Calculated properties

4H-SiC, oxygen–boron complex (O_i–B_C), 4H polytype, charge 0, spin 1/2, on the hexagonal site of C, about Cs symmetry, nucleus: C with 4 Si at 1.88 to 1.91 Å, 2.92 Å from the atom with the most spin
functional: r2SCAN on HSE06 geometries
remark: this charge is never the stable one
spin density integrated over the atom's Voronoi cell: 0.109 electrons

diamond cubic Si (Fd-3m), iron–gallium complex (Fe_i–Ga_Si), charge +1, spin 2, about Cs symmetry, nucleus: Si with 3 Si at 2.35 to 2.40 Å, 1 Ga at 2.49 Å and 1 Fe at 2.62 Å, 2.62 Å from the atom with the most spin, mean of 2 alike
functional: HSE06
spin density integrated over the atom's Voronoi cell: 0.082 electrons
l = 0 projected spin population in the atom's PAW sphere: 0.005 electrons
spin-up minus spin-down p occupation in the atom's PAW sphere: 0.034 electrons
d-orbital spin population in the atom's PAW sphere: 0.001 electrons

m-HfO2, manganese substituting for hafnium, charge -2, spin 5/2, about C1 symmetry, nucleus: Mn with 7 O at 2.09 to 2.44 Å, part of the defect and with the most spin
functional: DD-PBE0 on HSE06 geometries
spin density integrated over the atom's Voronoi cell: 4.649 electrons

beta-Si3N4 (P63/m), interstitial Fe, charge +2, spin 2, about Ci symmetry, nucleus: Si with 4 N at 1.70 to 1.77 Å, 2.84 Å from the atom with the most spin, mean of 2 alike
functional: PBEsol on HSE06 geometries
spin density integrated over the atom's Voronoi cell: 0.002 electrons